1. Au-Pd-In compound AuPd4In (Cmmm): r2SCAN Debye temperature derived from elastic moduli 246.0 K
2. calcium lead telluride CaPb2Te3 (P-3m1): PBEsol Debye temperature derived from elastic moduli 193.3 K
3. NiAs-type PtSn (P63/mmc): r2SCAN Debye temperature derived from elastic moduli 238.9 K
4. LaPbO2Br (I4mm): PBEsol Debye temperature derived from elastic moduli 210.2 K
5. Zr2OsSi2 (C2/m): PBEsol Debye temperature derived from elastic moduli 444.6 K
6. Mo2GaC (P-6m2): MACE-MPA-0 (machine-learned potential) Debye temperature derived from elastic moduli 444.7 K
7. niobium monoselenide (NbSe) (Cmcm): r2SCAN Debye temperature derived from elastic moduli 405.9 K
8. AlGaWO6 (P-31c): r2SCAN Debye temperature derived from elastic moduli 626.9 K
9. calcium aluminum phosphide Ca3Al2P4 (C2/c): r2SCAN Debye temperature derived from elastic moduli 470.7 K
10. MgZn3S3Se (Cm): PBEsol Debye temperature derived from elastic moduli 313.7 K
11. NaGeP (R3m): PBEsol Debye temperature derived from elastic moduli 344.7 K
12. Zr-Mn-Cd compound ZrMn2Cd3 (P4/mmm): MACE-MPA-0 (machine-learned potential) (remark: doubtful: it relaxed to a cell whose proportions differ from the given one's by over 8%) Debye temperature derived from elastic moduli 243.8 K